Calculated properties

Crystal; Symmetry; System; Method; Remark; Result
amorphous phase of In-Ga-Zn-O with 1:3:6 cation stoichiometry; -; Ga atom (bonded to 4 O at 1.79 to 1.91 Å), melt-quench model no. 3, without defects; HSE06 on r²SCAN geometries; "such values missed their lab check; a learned potential made the glass"; NQCC C_Q for Ga-71 -19.4 MHz
polar orthorhombic (Pca21) Hf0.5Zr0.5O2 with Ce on 6.25% of the cation sites; -; film orientation (111), -1% biaxial strain, Hf15Zr15Ce2O64 simulation cell, one quasi-random structure; r2SCAN; not checked against measurements; "one third of the trace of the static dielectric tensor at fixed strain 24.2; ε_zz^S (static, z along the film normal) 25.1; average high-frequency dielectric constant ε_∞ 5.02; static dielectric constant along the long a axis at fixed strain 21.0; clamped static relative permittivity along b 26.0; clamped static relative permittivity along the polar axis c 25.6"
CaF2; Fm-3m; interstitial O; HSE06; "a lower state may be missing; the carriers may be the host's own; a charge may not be stable; this method missed its lab check"; highest stable charge state 2 e
amorphous InGaZnO4 (cooled at 270 K/ps); -; "Zn atom (bonded to 4 O; 3.18 Å from the defect) at interstitial H (charge -1; as H on metal; nearest metals In at 1.8 Å, In at 1.9 Å, In at 2.6 Å, Zn at 3.2 Å and In at 3.6 Å)"; HSE06 on r²SCAN geometries; "such values missed their lab check; a learned potential made the glass; usually not the lowest form at this charge; the sign means little, as η is near 1"; ⁶⁷Zn NMR quadrupolar coupling parameter C_Q 23.0 MHz